Heusler Co2MnGa was studied in r2SCAN meta-GGA, where its width of the spectral range with hyperbolic behavior equals 0.00 eV, its CIE 1976 a,b chroma equals 6, its CIE L* equals 76, its a* (redness/greenness) equals 0.00, its b* component in CIE L*a*b* color space equals -6 and its minimum principal-axis plasma energy ħω_p,min equals 3.27 eV.
tetragonal LiMn2Ni9 [P4/mmm] was studied in r2SCAN meta-GGA, where its width of the spectral range with hyperbolic behavior equals 0.00 eV, its CIE 1976 a,b chroma equals 1, its CIE L* equals 82.4, its a* (redness/greenness) equals 0.00, its b* component in CIE L*a*b* color space equals 1 and its minimum principal-axis plasma energy ħω_p,min equals 4.25 eV.